First-principles data

## clean Ge(100)-p(2×2) surface with asymmetric dimers, N atom (bonded to N and C, and to Ge of the surface) of intact adsorbed benzotriazole, surface concentration Γ = 0.78 nm⁻²
r2SCAN ΔSCF on r2SCAN+rVV10 geometries results
remark: not checked against measurements
initial-state part of the N 1s shift (relative to N bonded to N and C in gaseous benzotriazole): 2.82 eV

## Si3N4 layer on the (001) surface of silicon, N atom (bonded to 1 H at 1.01 Å and 2 Si at 1.72 to 1.73 Å; bonded to the added H; 0.4 Å into the amorphous Si3N4 from the interface) at interstitial H (charge 0; spin moment 1 μB; 0.3 Å into the Si from the interface) in a stack
PBEsol ΔSCF on HSE06 geometries results
remark: atoms' shifts narrowly missed their lab check; one small model of the interface; the H stays a proton, with its electrons on the stack's own atoms
N 1s binding-energy shift excluding final-state screening, vs. the same atom with no defect: -0.05 eV
contribution of final-state screening to the nitrogen 1s XPS shift compared with the same atom without the defect: 0.26 eV

## Si0.5Ge0.5(100)-(2×1) slab whose dimer atoms each carry one Cl, N atom (in N2, which has no bond to the surface; bonded to N; one of 2 alike) of reacted N2O (split into N2 (with no bond to the surface) and O (on Si)), surface concentration Γ = 0.82 nm⁻²
r2SCAN ΔSCF on r2SCAN+rVV10 geometries results
remark: not checked against measurements; one random arrangement of the alloy; other products may be lower
initial-state contribution to the N 1s core-level shift relative to N bonded to N in gas-phase N2O: 0.24 eV

## Ru(0001) slab with H adatoms in threefold fcc sites at full monolayer coverage, N atom (in C16H41HfN4, which has no bond to the surface; bonded to H, 2 C and Hf) of reacted Hf(NEt2)4 (turned into C16H41HfN4 (with H from the slab, with no bond to the surface)), surface concentration Γ = 0.63 nm⁻²
r2SCAN ΔSCF on r2SCAN+rVV10 geometries results
remark: not checked against measurements; other products may be lower
initial-state part of the N 1s shift (relative to N bonded to 2 C and Hf in gaseous Hf(NEt2)4, after adding the adsorbate-free surface's work function): 4.22 eV